Simulation summary

We ran r²SCAN on N solute atom in the [001]-tilt Σ5 (310) symmetric grain boundary of bcc W (interstitial site of lowest energy, 1 impurity atom per 0.79 nm²) (remark: this method missed its lab check) and found that its solute segregation energy, referenced to an interstitial site in bulk W (negative values favour segregation) is -2.39 eV.